Computed values

With HSE, we obtain for Na on In's site in zinc-blende InP (F-43m) (in its lowest form at each charge) a change in defect formation energy at -1.5% volumetric strain under hydrostatic deformation, charge state -1, Fermi level at the VBM of 48 meV, a change in defect formation energy at +1.5% volumetric strain under hydrostatic deformation, charge state -1, Fermi level at the VBM of -54 meV, a change in defect formation energy at -2% biaxial strain in the (001) plane, most favorable orientation, charge state -1, Fermi level at the VBM of -46 meV, a change in defect formation energy at +2% biaxial strain in the (001) plane, most favorable orientation, charge state -1, Fermi level at the VBM of -220 meV, a strain-induced shift in formation energy for the lowest-energy defect orientation, uniaxial stress along [110], -1% strain, q = -1, E$_F$ = E$_{VBM}$ of -52 meV and a strain-induced shift in formation energy for the lowest-energy defect orientation, uniaxial stress along [110], +1% strain, q = -1, E$_F$ = E$_{VBM}$ of -62 meV.

With BEEF-vdW on rescaled rev-vdW-DF2 geometries, we obtain for hydrogen interstitial in the subsurface region of Ir(111) (the most weakly bound atom of an adsorbed layer of 15.5 H atoms/nm² (9 per cell), with the others left on the surface, most stable site up to 2.15 Å deep) (remark: the same calculation in rev-vdW-DF2 missed its lab check on pure metals) an E − E(H on surface) of 1.01 eV.

With transition-state theory on r²SCAN+rVV10 (no better than guessing on published processes), we obtain for the initial uptake of tricarbonyl(trimethylenemethane)ruthenium after the inhibitor bis(dimethylamino)dimethylsilane (100 Pa; a full layer wherever it stays) on pristine Mo(110) against a methylated amorphous SiO$_2$ model of SiOCH bearing 2.8 Si-CH$_3$ and 1.4 OH groups per nm² (precursor at 10 Pa) (remark: this method missed its lab check on sticking probabilities; first steps on ideal surfaces, not a film's selectivity; one patch of a glass that a learned potential made; the slab may have a lower form; this approach missed its lab check on selectivity; uptake on Mo(110) may be too high; uptake on SiOCH may be too high) a log10 of the Mo(110)/SiOCH uptake rate ratio at 250 °C of 18.4 and a log10 of the Mo(110)/SiOCH uptake rate ratio at 350 °C of 15.6.

Calculations on amorphous HfO$_2$ with one added Cu atom (charge +1, mean over cells) with DD-PBE0 on r²SCAN geometries (remark: not checked against measurements; a learned potential made the glass; a lower path may be missing) yield a barrier for 10 Å migration out of its deepest site of 2.36 eV.

With r²SCAN + Boltzmann transport, we obtain for α-diplatinum silicide (remark: this method missed its lab check) an electrical resistivity due to phonon scattering at 673 K, current along a of 11.1 μΩ·cm, a ρ$_c$(673 K), phonon-limited of 8.06 μΩ·cm and a phonon-limited electrical resistivity at 673 K, averaged over directions of 9.86 μΩ·cm.

Calculations on gaseous AlMe(O2CH) (name: (formato)(methyl)aluminium) with r²SCAN-D4//ωB97X-D3(BJ) (remark: not checked against measurements) yield a vertical IP of 7.48 eV, an adiabatic ionization energy of 6.46 eV, a vertical electron affinity of 0.46 eV, an adiabatic electron affinity EA_ad (anion undergoes rearrangement) of 0.91 eV and a VDE of the anion after isomerisation of 1.90 eV.

With LAK on r²SCAN geometries, we obtain for an In atom (with a share of the trapped electrons; neighbours O at 2.15, 2.18, 2.19 and 2.20 Å; nearest metal In at 2.97 Å; 2.79 Å from the defect) at interstitial H (charge -1; as a hydroxyl; nearest metals In at 2.5 Å, In at 2.7 Å, In at 2.7 Å, In at 2.7 Å and In at 2.8 Å) in amorphous In-Ga oxide (In:Ga = 3:1) (remark: such values missed their lab check, which had only other elements; a learned potential made the glass; it may ionize in a larger cell; metals trap two of the electrons, and in HSE06 such forms are almost never as stable as charge +1) a nuclear quadrupole interaction constant C_Q(¹¹⁵In) of 257 MHz and an asymmetry parameter η of the electric field gradient tensor of 0.22.

Calculations on a Zn atom (bonded to 4 O; 3.11 Å from the defect) at an O vacancy (charge 0; the missing O was bonded to 1 In, 1 Ga and 1 Zn; nearest metals Ga at 1.6 Å, In at 1.8 Å, Zn at 1.9 Å, Zn at 3.1 Å and Zn at 3.1 Å) in amorphous InGaZnO$_4$ with a low mass density of 5.53 g cm⁻³ with HSE06 on r²SCAN geometries (remark: such values missed their lab check; a learned potential made the glass; includes a lasting rearrangement of the glass) yield a C_Q(⁶⁷Zn) of -17.9 MHz.